1. monoclinic lithium indium rhodium oxide (Li$_{3}$InRh$_{2}$O$_{6}$) in C2/m: DFT-r2SCAN energy of formation -1.6 eV/atom
2. orthorhombic lanthanum gadolinium zirconium oxide (LaGdZr$_{2}$O$_{7}$) in Imma: DFT-r2SCAN energy of formation -3.8 eV/atom
3. monoclinic calcium tin iodide (CaSnI$_{4}$) in C2/m: r2SCAN+rVV10 energy of formation -1.2 eV/atom
4. Ba3SnGe2O8 in P-3m1: DFT-r2SCAN energy of formation -2.3 eV/atom